gas-phase dissociation SiCl(NMe2)2⁺ → SiCl(NMe2)⁺ + NMe2 by ωB97M-V//ωB97X-D3(BJ) (remark: not checked against measurements) => reaction energy for dissociation at 0 K 4.76 eV
a free-standing (011) film of 8 cation layers cut from polar orthorhombic (Pca21) ZrO2, polar axis c, with 1 × (O replaced by N on the positive face and H⁺ added on the negative face) per 38 Å² cell by r2SCAN+rVV10 (remark: not checked against measurements) => interlayer spacing between cation layers 7 and 8 (numbered from the positively polarized surface) 1.618 Å
Ru (space group P63/mmc), Ir_Ru at the prismatic ⟨a⟩ edge dislocation, b = 1/3⟨11-20⟩, line direction [0001], slip plane (1-100), one defect per 8.5 Å of dislocation line by DFT-PBEsol => nearest-neighbor distance of Ir at the dislocation core 2.67 Å, net charge of Ir at the dislocation core from Löwdin population analysis 0.23 e, lowest-energy site to core center distance 4.2 Å, ΔV/V (Voronoi) of its most favorable site in the clean core 10.6 %
Si_3≡Si• + H near the Si2N2O/Si(001) interface, 1.0 Å on the silicon side of interface no. 2 by DFT (r2SCAN) (remark: one site in one model; a lower structure may be missing; the same calculation in HSE06 missed its lab check) => energy of passivation with H2 molecules as the source or sink of atoms (E_F midway between the Si VBM and CBM, negative if exothermic) -0.98 eV
H3O⁺-mediated Si–O bond hydrolysis in Si(OH)3–OSiF3 (SiO2 cluster model) in aqueous solution, associative pathway, 3 additional explicit waters, etchant concentration 1 mol/L by B3LYP-D4/C-PCM (remark: this method missed its lab check; probably too high, as the hydronium must stay beside the bond) => ΔG(lower → upper point) at T = 25 °C using the barrier-determining pair from ωB97M-V 86.1 kJ/mol
amorphous SiO2 with 4.1×10¹⁴ OH/cm², reaction O-H* + Ru(EtCp)2 → O-Ru(EtCp)* + EtCpH (Ru(EtCp)2 = bis(ethylcyclopentadienyl)ruthenium) at a full inhibitor layer of CF3COOH (bound by CF3COOH + OH* → C2O2F3* + H2O; 3.4 per nm²), slab cell with a surface area of 1.45 nm² by ωB97M-V//r2SCAN+rVV10 (remark: not checked against measurements; one patch of a glass that a learned potential made; the slab has a lower form) => reaction energy to the adsorbed products, relative to the separated reactants 1.67 eV
gaseous (benzene)(1,3-cyclohexadiene)ruthenium (Ru(C6H6)(chd)), Ru atom (bonded to 10 C), isolated molecule by PBEsol ΔSCF on r2SCAN+rVV10 geometries (remark: its lab check passed, but lacked some of these elements; less sure for a transition metal in a compound) => core-level Ru 3d5/2 binding-energy shift (relative to Ru bonded to 10 C in gaseous RuCp2) -0.38 eV
reaction [In(OH)3–NH2]⁻(aq) + HF(aq) (In–N cleavage, cluster model of InN in alkali), 3 additional explicit water molecules, 1 M etchant, pathway in which the metal first binds the incoming group by DLPNO-CCSD(T)/CBS//B3LYP-D4 plus ωB97M-V/SMD solvation (remark: this method missed its lab check; includes the metal's uptake of water; the metal may hold too few waters) => free energy of the pre-reaction complex with respect to the isolated reactants at 25 °C -80.2 kJ/mol, Gibbs free energy of the first transition state (In-F bond formation) relative to the separated reactants at 25 °C -53.4 kJ/mol, ΔG(separated reactants → intermediate) at 25 °C, with the bond still intact and a new ligand other than water on the metal -93.8 kJ/mol, Gibbs free energy of TS2 (In–N bond cleavage) relative to the separated reactants at 25 °C -57.7 kJ/mol, free energy of the product complex with respect to the isolated reactants at 25 °C -56.7 kJ/mol
gas-phase dissociation HfF4(NMe3)⁺ (in loosely held pieces) → HfF4⁺ + NMe3 by ωB97M-V//ωB97X-D3(BJ) (remark: not checked against measurements) => reaction energy for dissociation at 0 K 6.52 eV
a-InGaZnO4 obtained at a quenching rate of 270 K ps⁻¹, Ga atom (bonded to 5 O; 3.08 Å from the defect) at interstitial H (charge -1; as H on metal; nearest metals Ga at 1.6 Å, Zn at 2.5 Å, Zn at 2.8 Å, Ga at 3.1 Å and Ga at 3.2 Å) by DFT (r2SCAN) (remark: not checked against measurements; a learned potential made the glass; usually not the lowest form at this charge; without the cell's charged background, about 0.2 eV higher per unit of positive charge; with the core hole its sign may differ) => Ga 1s binding energy shift in the initial-state approximation, relative to the Ga mean in the pristine film 0.02 eV, defect-induced initial-state shift in the Ga 1s binding energy of the same atom -0.24 eV
HCl/H/Si0.5Ge0.5(100)-(2×1) with 1 ML H, i.e. one H per surface dimer atom, molecular adsorption, coverage 0.82 nm⁻² by RPBE-D3//r2SCAN+rVV10 (remark: not checked against measurements; one random arrangement of the alloy) => E_slab+ads − E_slab − E_ads,free -0.19 eV
thermal ALD of RuAl on Al-terminated RuAl(100) from Ru(chd)(CO)3, then Al(CH3)3, doses: 10 Pa for 2 s then 100 Pa for 10 s, with 5 s purges, chd: 1,3-cyclohexadiene by a mean-field microkinetic model on r2SCAN+rVV10//rev-vdW-DF2 (worse than guessing on published processes) (remark: this model missed its lab check; growth from the precursor alone may be false; the model has no sink for the precursor's carbon, so any that stays limits growth; no growth of RuAl, with solid C favoured; that may be false, as this functional puts deposition too far uphill) => net Al GPC at 100 °C 0.00 atoms/nm², net Ru GPC at 100 °C 0.00 atoms/nm²
wurtzite GaN alloyed with B at 4.17% of the cation sites, 0 GPa, Ga46B2N48 quasirandom supercell, single configuration by r2SCAN+rVV10 => effective CN of Ga 4.0, average bond length of Ga 1.941 Å, effective CN of B 4.0, average bond length of B 1.656 Å, effective CN of N 3.8, average bond length of N 1.916 Å
zincblende CSi, point defect Ni_C, charge state +2, Ni relaxed off-center, resembling an interstitial–vacancy pair by DFT (r2SCAN) => on-site force constant of Ni along the softest direction 10.4 eV/Å², intermediate principal on-site spring constant k_mid of nickel 18.3 eV/Å², on-site force constant of Ni along the stiffest direction 18.3 eV/Å²
fragmentation Si3H8(a) → SiH3SiH2(a) + SiH3(a) on (210)-oriented TiSi with silicon termination (axis convention b < c < a) by rev-vdW-DF2 (remark: it probably has a faster way to split) => stretched Si–Si distance of the dissociating bond in the transition state 2.68 Å, imaginary frequency of the transition state (magnitude, rigid slab) 115 cm^-1, net charge on the adsorbate at the saddle point (Bader partitioning) -1.22 e, ZPVE correction to the forward barrier height -0.07 eV
Ge-doped layered hexagonal Al0.75Sc0.25N with charge-compensating cation vacancies (Ge on 18.8%, vacancies on 6.25% of cation sites), layers held flat, 0 GPa, Al24Sc12Ge9N48 quasirandom supercell, single configuration by HSE06 on r2SCAN+rVV10 geometries (remark: this method missed its lab check) => computed band gap (counting any defect levels) 3.2 eV